r2SCAN+rVV10 gives rubidium lithium erbium chloride (Rb₂LiErCl₆) in Fm3̄m an enthalpy of formation of -2.49 eV per atom.